optB88-vdW gives Zn incorporated on the Al sublattice (ZnAl) (9-fold site) in Al$_3$Ir$_2$Mn$_3$ (P-6m2, hexagonal) (with 16.7% zinc) (remark: doubtful: the average over energy may be far from the value at the Fermi level itself, and can even change the other way) a spin polarisation near the Fermi level of -15.84 %.

GGA-PBEsol gives Ga substituting for Al in Heusler VMn2Al (Fm-3m) (12.5% Ga) (remark: doubtful: the average over energy may be far from the value at the Fermi level itself, and can even change the other way) a spin polarisation near the Fermi level of -75.76 %.